trigonal Sr₂Bi₂Se₅ (P3̄m1) by r2SCAN+rVV10 -> hole effective mass mh* in the (001) plane 0.56 m0, hole effective mass along the c axis 15 m0
sternbergite (AgFe₂S₃) by r²SCAN -> mh* along a 2.8 m0, hole effective mass along the c axis 3.9 m0, hole effective mass along the b axis 7.5 m0
Ag2Hg7P8I6 (C2/m) by r2SCAN+rVV10 -> hole mass 6° off the ab-plane normal 0.36 m0, hole effective mass along the b axis 1.0 m0, effective hole mass along a direction 6° from the a axis 2.1 m0
RbLaBe2F8 (R-3) by r²SCAN -> hole effective mass mh* in the (001) plane 11 m0, hole effective mass along the c axis 25 m0